Calculated properties

tetragonal BaSr₃Ti₄O₁₂ (space group I4mm), Ti antisite on the Sr site
functional: the study of a defect in HSE06 (with r2SCAN's lattice and size correction)
deepest defect transition level measured from the nearer of the VBM and CBM (HSE06): 0.68 eV

monoclinic Be₂Ge₂As₃P (space group C2), Sb substitutional on Be
functional: the study of a defect in HSE06 (with r2SCAN's lattice and size correction)
deepest defect transition level measured from the nearer of the VBM and CBM (HSE06): 0.54 eV

wurtzite GaN (space group P6₃mc), Sn substitutional on Ga
functional: a hydrogen-like model (on r2SCAN's band mass)
remark: a hydrogen-like estimate
deepest defect transition level measured from the nearer of the VBM and CBM (HSE06): 0.03 eV
dopant donor ionisation energy from the conduction-band edge calculated with HSE06: 0.03 eV

monoclinic Ba₂Y₂O₅ (space group C2/m), Zr substitutional on Y
functional: a hydrogen-like model (on r2SCAN's band mass)
remark: a hydrogen-like estimate
deepest defect transition level measured from the nearer of the VBM and CBM (HSE06): 0.04 eV
Zr donor level below the conduction band minimum (HSE06): 0.04 eV

monoclinic Ag₂Zn₃F₈ (space group C2/m), Ga substitutional on Zn
functional: a hydrogen-like model (on r2SCAN's band mass)
remark: a hydrogen-like estimate
deepest defect transition level measured from the nearer of the VBM and CBM (HSE06): 0.12 eV
dopant donor ionisation energy from the conduction-band edge calculated with HSE06: 0.12 eV

defect spinel Zn₂Ti₃O₈, Co interstitial
functional: the study of a defect in HSE06 (with r2SCAN's lattice and size correction)
deepest defect transition level measured from the nearer of the VBM and CBM (HSE06): 1.75 eV

rock-salt SrO (space group Fm-3m), Ce substitutional on Sr
functional: the study of a defect in HSE06 (with r2SCAN's lattice and size correction)
deepest defect transition level measured from the nearer of the VBM and CBM (HSE06): 2.35 eV

CdIn2GeN4 (space group I-42m), V on Cd's site
functional: the study of a defect in HSE06 (with r2SCAN's lattice and size correction)
deepest defect transition level measured from the nearer of the VBM and CBM (HSE06): 0.29 eV

rhombohedral ordered GeTe₀.₇₅Se₀.₂₅ (space group R3m), F substitutional on Te
functional: the study of a defect in HSE06 (with r2SCAN+rVV10's lattice and size correction)
deepest defect transition level measured from the nearer of the VBM and CBM (HSE06): 0.15 eV
F donor level below the conduction band minimum (HSE06): 0.15 eV

monoclinic Be₂Sn₂AsP₃ (space group C2), Ni substitutional on Sn
functional: the study of a defect in HSE06 (with r2SCAN's lattice and size correction)
deepest defect transition level measured from the nearer of the VBM and CBM (HSE06): 0.62 eV

orthorhombic Mg₂InSbN₄ (space group Pmn2₁), Sn substitutional on In
functional: a hydrogen-like model (on r2SCAN's band mass)
remark: a hydrogen-like estimate
deepest defect transition level measured from the nearer of the VBM and CBM (HSE06): 0.03 eV
Sn donor level below the conduction band minimum (HSE06): 0.03 eV

orthorhombic Zn₂GaO₂N (space group Cmc2₁), Co interstitial
functional: the study of a defect in HSE06 (with r2SCAN's lattice and size correction)
deepest defect transition level measured from the nearer of the VBM and CBM (HSE06): 0.73 eV